Calculated properties

The point defect C_Ge in SiGe [R-3m, #166] (-1% (0001) biaxial strain ({111} of the parent cubic lattice), 1 out of 14 replaced) was studied in MACE-MPA-0 (machine-learned potential), where its substitutional energy equals 1.57 eV.
The point defect Mn_Li in lithium hydride (LiH) [R-3m, #166] (biaxial ε_∥ = -2.4% on (111), doping level 1/16) was studied in r2SCAN (remark: doubtful: it includes the strain energy of another functional's geometry), where its substitutional energy equals 1.87 eV.